Calculated properties

- amorphous SiO2 with 4.1 OH/nm², reaction Ru(dmbd)(CO)3 → Ru(dmbd)(CO)2* + CO (Ru(dmbd)(CO)3 = tricarbonyl(2,3-dimethylbutadiene)ruthenium) at a full inhibitor layer of trimethoxy(propyl)silane (bound by Si(nPr)(OMe)3 + H* → SiC5H13O2* + CH4O; 2.8 per nm²), 1.45 nm² cell: r2SCAN+rVV10 (remark: not checked against measurements; from a constrained structure, not a true saddle; one patch of a glass that a learned potential made; the slab has a lower form) ETS relative to the separated reactants 4.21 eV, ETS − EIS, with the adsorbed state as initial state (IS) 4.81 eV